Simulation summary

methylated amorphous SiO2 (a model of SiOCH), with 2.8 Si-CH3 and 1.4 OH per nm², carrying the product of O-H* + CoCp2 → O-Co(C5H5)* + CpH, H2 adsorbed, simulation cell cross-section 1.45 nm² by rev-vdW-DF2//r²SCAN+rVV10 (remark: not checked against measurements; one patch of a glass that a learned potential made; the precursor's own reaction is doubtful; the slab may have a lower form) -> molecular E_ads, negative for exothermic adsorption -0.73 eV
surface-chlorinated (-111)-oriented monoclinic HfO2 carrying 2.3 terminally bound and 6.9 bridge-bonded Cl per nm², reaction Ru(tmm)(CO)3 → Ru(tmm)(CO)2* + CO (Ru(tmm)(CO)3 = tricarbonyl(trimethylenemethane)ruthenium), simulation cell cross-section 1.31 nm² by optB88-vdW//r²SCAN+rVV10 (remark: r2SCAN+rVV10 missed its lab check on barriers; includes the strain of a crowded layer) -> E_a from the adsorbed state 1.78 eV, energy of the transition state with respect to the separated reactants 1.15 eV
clean Cu(111) surface, inhibitor layer of dichlorodimethylsilane (bound by SiMe2Cl2 → SiC2H6Cl* + Cl*), simulation cell cross-section 1.48 nm² by RPBE//r²SCAN+rVV10 (remark: r2SCAN+rVV10 missed its lab check on layers' densities and losses; this layer may not form) -> saturation coverage, until sites run out or further molecules gain over 0.5 eV less than the first 2.0 molecules per nm²
W(110), with half a layer of O in threefold hollows (2×1), tricarbonyl(trimethylenemethane)ruthenium adsorbed on a full inhibitor layer of (dimethylamino)trimethylsilane (bound by SiMe3(NMe2) → SiC3H9* + C2H6N*; 1.2 per nm²), 1.70 nm² cell by rev-vdW-DF2//r²SCAN+rVV10 (remark: not checked against measurements; the inhibitors move aside, over an unknown barrier) -> molecular E_ads, negative for exothermic adsorption -0.45 eV
clean TiN (100) facet, reaction [C2H6N]* + Ru(cymene)(chd) → [C2H6N]Ru(cymene)* + chd (Ru(cymene)(chd) = (1,3-cyclohexadiene)(p-cymene)ruthenium) at a full inhibitor layer of bis(dimethylamino)dimethylsilane (bound by SiMe2(NMe2)2 → SiC4H12N* + C2H6N*; 1.1 per nm²), less one molecule per cell,, A = 1.78 nm², P = 10 Pa by transition-state theory on optB88-vdW//r²SCAN+rVV10 (remark: not checked against measurements; from a constrained structure, not a true saddle; its electronic state is in doubt; with estimated vibrations) -> log10 of the surface reaction rate constant relative to the adsorbed state, k in s⁻¹, T = 250 °C -24.8
bare Ru(0001), reaction [C4H9S]* + CoCp2 → C5H5* + [C4H9S]Co(C5H5) (CoCp2 = bis(cyclopentadienyl)cobalt) at a full inhibitor layer of butanethiol (bound by BuSH → C4H9S* + ½ H2; 5.7 per nm²), 1.57 nm² cell, gas at 10 Pa by transition-state theory on r²SCAN+rVV10 (remark: not checked against measurements; from a constrained structure, not a true saddle; the final products' energy is unknown; with estimated vibrations) -> log10 of the net rate per site in s⁻¹ at 150 °C, for this reaction in the absence of competing ones -61.3, log10 of the net rate per site in s⁻¹ at 250 °C, for this reaction in the absence of competing ones -49.8, log10 of the net rate per site in s⁻¹ at 350 °C, for this reaction in the absence of competing ones -41.9